compound & symmetry & case & theory & remark & result \\
\hline
Cu$_{3}$In$_{2}$ & #164 & neutral missing In atom, 45-atom supercell, Cu-rich conditions & MS1 & doubtful: it includes the strain energy of another functional's geometry & ΔE$_{f}$ 1.25 eV \\
Ga4TeS3 & P3m1 & As substituting for Te, 1 in 4 & r²SCAN+D4 & doubtful & substitutional energy 0.27 eV \\
CsMo$_{3}$Te$_{3}$ & - & (10$\bar{1}$0) surface slab, ≈9 Å thick, Cs → Rb substitution at the outermost Cs sites & rVV10 & doubtful & vacuum work function 3.15 eV \\
MgAgSn(1 1 0) surface & #216 & 4.6 Å thick film & r²SCAN+SOC & doubtful: it includes the strain energy of another functional's geometry & specific surface energy 0.79 J/m^2 \\
Fe$_{2}$CoNi$_{3}$(11$\bar{2}$0) surface & #164 & 7.4 Å thick film & HSE06 & doubtful: the cells may be in different spin or electronic states, so their differences needn't come from the stated change & vacuum work function 4.06 eV \\
MnAl5 & P21/m & neutral Al vacancy (site 4 of 4), 36-atom cell, Al-rich & SevenNet-l3i5 (machine-learned potential) & doubtful: it relaxed to a cell whose proportions differ from the given one's by over 8% & ΔE$_{f}$ 1.28 eV \\
YScGa & P4/nmm & - & PBEsol & - & average volume per atom 23.2 Å3/atom \\
YbFe$_{2}$Ge$_{2}$ & #139 & - & PBEsol & doubtful & density of states within about 0.2 eV of the Fermi energy 1.631 states/eV per atom; degree of spin polarisation around E$_{F}$ -40.53 % \\
La$_{2}$Pd$_{2}$Sn(1 0 0) surface & #127 & 3.9 Å thick film & r2SCAN & - & specific surface energy 1.16 J/m^2 \\
CuAu$_{2}$Te$_{4}$ & #12 & - & BEEF-vdW & - & density of states within about 0.4 eV of the Fermi energy 0.505 states/eV per atom \\
YScNb$_{2}$Ge$_{2}$ & #99 & neutral Sc on the Y site, 24 atoms per supercell & r2SCAN & - & density of states within about 0.4 eV of the Fermi energy 0.746 states/eV per atom \\
Zr6Co4AgAu & I4/mmm & - & LDA & doubtful: the cells may be in different spin or electronic states, so their differences needn't come from the stated change & density of states within about 0.4 eV of the Fermi energy 1.071 states/eV per atom \\